MgPtBr4 [#112] by DFT-HSE06 => formation energy -0.94 eV atom⁻¹
Na2(OH)I [#2] by DFT-PBE => formation energy -1.28 eV atom⁻¹
ZrPdSi [#62] by DFT-PBE => formation energy -1.02 eV atom⁻¹
Ba4BeHgAs4 [#12] by r2SCAN+rVV10 => formation energy -1.04 eV atom⁻¹
LiVSi2O6 clinopyroxene [#15] by r2SCAN+U => formation energy -2.90 eV atom⁻¹
Ba2Cu2CdS4 [P-4m2] by DFT-r2SCAN => formation energy -1.30 eV atom⁻¹
Ar4K2Te [#187] by DFT-r2SCAN => formation energy -0.36 eV atom⁻¹
Cs2HgAs2 [#60] by HSEsol => formation energy -0.40 eV atom⁻¹
BiTaO4 [Cmc21] by DFT-HSE06 => formation energy -2.24 eV atom⁻¹
K2SnBr6 (potassium hexabromostannate) [#58] by r2SCAN+rVV10 => formation energy -1.28 eV atom⁻¹; vs experimental value: K2SnBr6 (phase not stated): formation enthalpy = -1218 kJ/mol (298 K)
Cu5Sn2Te7 [C2] by DFT-PBE => formation energy -0.14 eV atom⁻¹
hexagonal antiperovskite Ba3SbN [#194] by r2SCAN+rVV10 => formation energy -1.13 eV atom⁻¹
Lu2ZrO3F4 [Cm] by DFT-r2SCAN => formation energy -4.11 eV atom⁻¹
Ta5VIrAu [#25] by DFT-r2SCAN => formation energy -0.28 eV atom⁻¹
LaCo4B4 [P42/n] by DFT-PBE => formation energy -0.45 eV atom⁻¹
KCaBi [#129] by r2SCAN+rVV10 => formation energy -0.86 eV atom⁻¹
CaAlCH [#156] by DFT-HSE06 => formation energy -0.26 eV atom⁻¹
RaAcCuSe3 [#63] by DFT-HSE06 => formation energy -1.79 eV atom⁻¹
Co6AlGe6 [P6/mmm] by DFT-PBE => formation energy -0.13 eV atom⁻¹
Tl2PdBr5Cl [#107] by r2SCAN+rVV10 => formation energy -0.71 eV atom⁻¹
Cs3NiO2(O2)2 [#5] by r2SCAN+U => formation energy -1.07 eV atom⁻¹
LaBiSb4 [#11] by DFT-r2SCAN => formation energy -0.50 eV atom⁻¹
CsTaO2F2 [#189] by r2SCAN+rVV10 => formation energy -3.30 eV atom⁻¹
Cs2AgNbSe4 [#70] by DFT-HSE06 => formation energy -1.08 eV atom⁻¹
TmCoIrB2 [Fdd2] by DFT-PBE => formation energy -0.63 eV atom⁻¹
Co4Fe5Ge3O16 [C2] by DFT-r2SCAN => formation energy -1.53 eV atom⁻¹
CoAlO(AsO4) [#15] by DFT-HSE06 => formation energy -1.93 eV atom⁻¹
Mg6Ni2Sn [#71] by DFT-r2SCAN => formation energy -0.11 eV atom⁻¹
Na3LaAl2P4 [#13] by DFT-r2SCAN => formation energy -0.86 eV atom⁻¹
CsSbCl6 [R-3m] by r2SCAN+rVV10 => formation energy -1.37 eV atom⁻¹
Sr4Mn2Mo2O11 [#1] by r2SCAN+U => formation energy -2.54 eV atom⁻¹
CsRb2Au3P2 [#166] by r2SCAN+rVV10 => formation energy -0.58 eV atom⁻¹